First-principles data

β-ZrF<sub>4</sub>(100) with one added ZrF<sub>4</sub> unit, reaction Zr* + 4 F* + 3 iPrOH(g) → ZrF(OiPr)3(g) + 3 HF(g) at the added Zr atom (originally bonded to 6 F), 1.54 nm² supercell; RPBE//r²SCAN+rVV10 (remark: r2SCAN+rVV10 missed its lab check on which materials etch); overall reaction energy per removed atom: 1.36 eV
clean (-111) facet of m-ZrO<sub>2</sub>, reaction Zr* + 4 CH3OH(g) → Zr vacancy holding 4 H + Zr(OCH3)4(g) at a top Zr atom (originally bonded to 6 O), 1.33 nm² supercell; HSE06-D3(BJ)//r²SCAN+rVV10 (remark: r2SCAN+rVV10 missed its lab check on which materials etch); overall reaction energy per removed atom: -0.31 eV
bulk GaF3 [R-3c], etch reaction GaF3(s) + 2 CF3COOH(g) → GaF(CF3COO)2(g) + 2 HF(g); ωB97M-V//r²SCAN+rVV10 (remark: only r2SCAN+rVV10 has a lab check's verdict); overall reaction energy per removed atom: 2.38 eV
Y<sub>2</sub>O<sub>3</sub>(s) [Ia-3], etch reaction 1/2 Y2O3(s) + 3 HCl(g) + en(g) → YCl3(en)(g) + 1.5 H2O(g) (en = ethylenediamine); rev-vdW-DF2//r²SCAN+rVV10 (remark: only r2SCAN+rVV10 has a lab check's verdict); overall reaction energy per removed atom: -1.13 eV